DFT results

Within DD-r2SCANH, ZrAg<sub>2</sub>Cs<sub>2</sub>S<sub>3</sub>Se (space group P1) is found to have a theoretical bandgap of 3.63 eV. Ti2RhNi (space group P4/mmm) (on the lattice of Sc2RhNi) was studied in r²SCAN, where its theoretical bandgap equals 0.00 eV. ScCsTe<sub>2</sub> (space group C2/c) was studied in HSE06, where its theoretical bandgap equals 2.26 eV. Zn<sub>4</sub>MgSeTe<sub>4</sub> (space group Imm2) was studied in B3PW91, where its theoretical bandgap equals 2.52 eV.